With PET-OMat-S (machine-learned potential), we obtain for HfZrMo₄N₆ in R3, #146 (under biaxial strain of +1.6% in the (0001) plane) a volume per atom of 11.0 Å3/atom.

With DFT (r2SCAN), we obtain for Ga₆PAs₅ in P3m1, #156 (under biaxial strain of -2.4% in the (101̄0) plane) a volume per atom of 21.5 Å3/atom.